Simulation summary

1. ZnO (zinc(II) oxide), Br_{O}: r²SCAN Bader charge of the Br atom in charge state +1 -0.54 e